NaZn4Sb3 (P63/mmc)
functional: r²SCAN
formation enthalpy: -0.19 eV atom⁻¹